compound, space group, system, theory, remark, result
Zn2BiSbO6, R-3, "Se substituting for O, 1 in 18", DFT (r2SCAN), -, unit-cell parameter a 5.360 angstrom; unit cell dimension c 16.95 angstrom; average distance from the impurity site to the 2 nearest atoms 2.590 angstrom; ΔV/V (per-atom volumes) 6.485 %
SrCaInN, Cmcm, "(001) surface, 4.9 Å film", DFT (PBEsol), doubtful, density of electronic states g(E) within roughly 0.2 eV on either side of the Fermi level 0.498 states/eV per atom
TiV2N, P4/nmm, "(100) facet, 4.5 Å thin film", hybrid DFT (HSE06), doubtful: it includes the strain energy of another functional's geometry, E_surf 2.85 J m-2
Sc2AlSi2, P4/mbm, -, SCAN+rVV10, -, ΔH_f -0.75 eV/atom
akimotoite (MgSiO3), -, "Te substituting for Si, substituted fraction x = 1/8", DFT-LDA, doubtful: it includes the strain energy of another functional's geometry, ΔE_sub 7.95 eV
BiAsS3, Pnma, "(010) facet, 3.8 Å thin film", DFT-LDA, -, IP 5.53 eV
Ba3Ga2, C2/c, "(110) surface, 12.3 Å film", DFT (r2SCAN), -, computed energy gap 0.00 eV
Nb2VPd9, P4/mmm, -, DFT (r2SCAN), -, unit-cell parameter a 3.939 angstrom; unit cell dimension c 11.76 angstrom